DFT results

When W migration by the interstitial mechanism in hexagonal La2O3 [P-3m1] (path: the lowest for long-range travel within one plane, charge +2) is calculated with DFT-r2SCAN (remark: not checked against measurements), the migration barrier is 2.22 eV, the pressure derivative of the migration barrier, dE_m/dP is 27.8 Å³, the dE_m/dε for in-plane biaxial strain, (001) plane (ε > 0 in tension) is 26 meV/%, the minimum strain derivative of the migration barrier over orientations, uniaxial stress along [100] (tensile strain positive) is -117 meV/% and the upper limit over orientations of the slope of hopping barrier versus tensile strain, uniaxial loading along [100] is 81 meV/%.

We ran rev-vdW-DF2 on r2SCAN+rVV10 geometries on the reaction Si-CH3 + H2 → Si-H + CH4 of one molecule with one Si-CH3 bond in porous OSG low-k dielectric (SiCOH) with Si:CH3 = 3:2 (represented by Si₂₇C₁₈O₄₅H₅₄) (for one representative 1.83 Å Si–C bond, attacked Si coordinated by 3 O and 1 C, leaving C by 3 H and 1 Si, at 110°, 110° and 112° to the breaking bond) (remark: not checked against measurements; the glass is a bond-switching model) and found that its reactant complex energy with respect to the isolated molecule and the empty glass is -0.10 eV.

We ran DFT-r2SCAN on an O atom (of a hydroxyl; neighbours Ga at 1.92 Å (which has 4 O), Ga at 2.22 Å (5 O), In at 2.47 Å (4 O); H at 0.969 Å; 0.97 Å from the defect) at interstitial H (charge -1; as a hydroxyl; nearest metals Ga at 2.4 Å, Ga at 2.5 Å, In at 2.7 Å, Ga at 2.8 Å and In at 3.0 Å) in amorphous In-Ga oxide (In:Ga = 3:1) (remark: not checked against measurements; a learned potential made the glass; it may ionize in a larger cell; metals trap two of the electrons, and in HSE06 such forms are almost never as stable as charge +1; includes a lasting rearrangement of the glass; without the cell's charged background, about 0.2 eV higher per unit of positive charge; with the core hole its sign may differ) and found that its O 1s XPS binding energy shift (initial-state approximation) referenced to the mean of all O sites in the defect-free film is 1.37 eV and its change in the atom's initial-state O 1s binding energy on introducing the defect is 1.32 eV.

When the dissociation of Al(CH₃CH(CH₂)CH₃)3Cl* into Al(CH₃CH(CH₂)CH₃)2Cl* and CH₃CH(CH₂)CH₃* on Al/Rh-terminated RhAl(110) is calculated with RPBE//rev-vdW-DF2, the intrinsic activation energy of the surface step, from the adsorbed reactant is 0.39 eV.

When F⁻-induced Si–N bond scission in the SiBN model cluster Si(NH₂)₃-NHBH₂ in water (3 extra explicit H2O, [etchant] = 1 M, associative pathway) is calculated with B3LYP-D4/C-PCM (remark: this method missed its lab check; ωB97M-V's Si-N barriers are far below those from measured etch rates), the Gibbs free energy increase at 25 °C between the two points that define the ωB97M-V barrier is 129.4 kJ/mol.

When PH₃ on a (2×1)-O overlayer at threefold hollows on Mo(110), θ_O = 1/2 ML (adsorbed as the whole molecule, 0.89 per square nanometre) is calculated with RPBE (remark: not checked against measurements), the adsorption energy, defined as E(adsorbate/surface) − E(surface) − E(free adsorbate) is -0.47 eV.

When loss of neutral OH from NbO(OH)⁻ to form NbO⁻ in the gas phase is calculated with ωB97M-V//ωB97X-D3(BJ) (remark: not checked against measurements; a ground state's spin is unsure), the D(0 K) is 4.61 eV.

We ran transition-state theory on ωB97M-V//r2SCAN+rVV10 on the reaction [C2H5O]* + Hf(NMe2)4 → NMe2* + [C2H5O]Hf(NMe2)3 (Hf(NMe2)4 = tetrakis(dimethylamido)hafnium) at a full inhibitor layer of ethanol (bound by EtOH + OH* → C2H5O* + H2O; 5.9 per nm²) on OH-terminated amorphous HfO₂ (6.7 OH nm⁻²) (1.19 nm² periodic slab, gas held at 10 Pa) (remark: not checked against measurements; from a constrained structure, not a true saddle; one patch of a glass that a learned potential made; with estimated vibrations) and found that its Arrhenius E_a of the reaction from the adsorbed state at 250 °C is 2.43 eV, its lg(k/s⁻¹) for the reaction starting from the adsorbed state, 250 °C is -15.9, its log10(k_rev/s⁻¹) at 250 °C is -4.2 and its log10 of the reactive sticking probability at 250 °C is -26.7.

We ran r2SCAN+rVV10 with PBEsol's Born charges and ε∞ on rutile TiO2 with 1 Al for Ti and 1 interstitial H in 8 formula units (lowest arrangement found, (110) film at -2% biaxial strain, space group P1, the ideal rutile cell's axes a ≤ b, single domain at 0 K and fixed strain) (remark: this method missed its lab check; the cell is polar, so this may be a frozen ferroelectric's response; undoped rutile TiO2 comes out much too soft) and found that its out-of-plane differential permittivity averaged over fields from −1 to +1 MV/cm is 64.1, its out-of-plane ΔP at 1 MV/cm (stiffer polarity) is 4.67 μC/cm2 and its electrostatic energy density stored at 1 MV/cm in the dielectrically stiffer direction along the film normal is 2.24 J/cm³.

We ran r2SCAN+rVV10 on the reaction [C2H3O2]* + Hf(NMe2)4 → NMe2* + [C2H3O2]Hf(NMe2)3* (Hf(NMe2)4 = tetrakis(dimethylamido)hafnium) at a full inhibitor layer of acetic acid (bound by AcOH → C2H3O2* + ½ H2; 6.8 per nm²) on Co(0001) (clean surface) (1.47 nm² of surface per supercell) (remark: not checked against measurements; from a constrained structure, not a true saddle) and found that its TS energy relative to separated reactants is 2.38 eV and its activation barrier from the adsorbed state is 2.85 eV.

We ran DFT-PBEsol on Cu (remark: not checked against measurements) and found that its Sharvin conductance per unit area through the (001) plane is 1.12 ×10¹⁵ S/m², its Sharvin conductance per unit area through the (110) plane is 1.18 ×10¹⁵ S/m², its Sharvin conductance per unit area through the (111) plane is 1.12 ×10¹⁵ S/m² and its ⟨G/A⟩ in the ballistic limit, averaged over all plane normals is 1.15 ×10¹⁵ S/m².

When H transfer from N₂H₄* to hfac* to form Hhfac* and NH₂NH* on the Ru(0001) surface (Hhfac: hexafluoroacetylacetone (enol), hfac: hexafluoroacetylacetonate) is calculated with harmonic transition-state theory on rev-vdW-DF2 (remark: this method missed its lab check on barriers), the log10(k_rev/s⁻¹) at 300 °C, per site at unit coverages is 8.5.